Calculations on a (010) slab of Ge2SiN4 (#11) (7.6 Å film) with HSE06@PBE yield a calculated energy gap of 2.3 eV.